Calculated properties

When orthorhombic H1 Na1 Se1 [Ama2, orthorhombic] is calculated with B3PW91, the calculated band gap is 3.7 eV.
We ran PBEsol on a substitutional tellurium impurity at the sulfur site (Te$_{S}$) (next to 1 Sb) in a sheet of S2 Sb1 (substituted fraction x = 1/20) (remark: doubtful) and found that its ionization energy is 4.7 eV.
We ran HSE06 on a neutral vacancy on the manganese sublattice (V$_{Mn}$) (13-fold site) in hexagonal B1 Ge2 Mn6 [P-62m, hexagonal] (supercell of 27 atoms) and found that its density of states within about 0.4 eV of the Fermi level is 0.359 states/eV per atom, its spin polarisation near the Fermi level is -39.61 %, its net spin moment of the cell is 58 μB and its largest spin moment on one atom is 3.742 μB.
We ran optB88-vdW on monoclinic Al1 As1 Ga1 In1 P2 [C2, monoclinic] and found that its hole mass (harmonic mean over directions) is 0.195 m_e.
We ran PBEsol on ScPtAg [P21/m] and found that its density of states within about 0.4 eV of the Fermi level is 0.505 states/eV per atom.
When tetragonal Ni1 Pt1 Rh1 W1 [I-4m2, tetragonal] is calculated with PBEsol, the density of states within about 0.4 eV of the Fermi level is 0.744 states/eV per atom.
When the (100) tetragonal Mg1 N4 Zr3 surface [I4/mmm, tetragonal] (film 11.3 angstroms in thickness) is calculated with HSE06, the density of states within about 0.2 eV of the Fermi level is 0.222 states/eV per atom.
When CaCu4Si3 [P4/mmm] is calculated with HSE06, the density of states within about 0.4 eV of the Fermi level is 0.294 states/eV per atom.
We ran PBEsol on the (100) tetragonal Bi2 Rh1 Y1 surface [P4/nmm, tetragonal] (film 6.8 angstroms in thickness) and found that its work function is 4.0 eV.
We ran PBEsol on neutral palladium on the zinc site (Pd$_{Zn}$) in tetragonal P1 Pd8 Zn2 [P4/mmm, tetragonal] (44-atom supercell, referenced to the pure elements) and found that its formation energy is 1.0 eV.
When cubic H6 Ir1 K2 Na1 [Fm-3m, cubic] is calculated with HISS, the calculated band gap is 4.5 eV.
When a substitutional lead impurity at the indium site (Pb$_{In}$) (next to 3 Cu, 6 In and 2 Ni) in trigonal Cu1 In3 Ni1 [P3m1, trigonal] (substituted fraction x = 1/18) is calculated with BEEF-vdW, the density of states within about 0.4 eV of the Fermi level is 0.300 states/eV per atom.
We ran SG4 on monoclinic Ba2 S3 Y1 [C2/m, monoclinic] and found that its density of states within about 0.4 eV of the Fermi level is 0.320 states/eV per atom.
We ran PBEsol on tetragonal Ag1 Al1 Cd2 S4 [I-42m, tetragonal] (remark: doubtful) and found that its hole mass (harmonic mean over directions) is 0.670 m_e.
When a substitutional nickel impurity at the iron site (Ni$_{Fe}$) in monoclinic Fe1 Li1 O8 W2 [C2/c, monoclinic] (substituted fraction x = 1/4) is calculated with r2SCAN (remark: not the ground state), the lattice constant a is 9.247 Å, the lattice constant b is 11.45 Å, the lattice constant c is 4.876 Å, the mean distance from the doped site to its 6 nearest neighbours is 1.965 Å and the change in volume per atom is -0.840 %.
We ran r2SCAN on the (100) tetragonal Heusler Rh$_2$CoSb surface (film 7.9 angstroms in thickness) and found that its surface energy is 1.7 J/m².